Computed values

Compound  Symmetry  Theory  K$_{0}$ [GPa]
NaCd$_{2}$InTe$_{4}$  I-42m  r²SCAN+rVV10  34
Na$_{2}$ThSe$_{3}$  C2/m  r²SCAN+rVV10  36
Sc$_{5}$SbAs$_{2}$  Pnma  r²SCAN+rVV10  85
PbTi$_{2}$SnO$_{6}$  Amm2  r2SCAN meta-GGA  75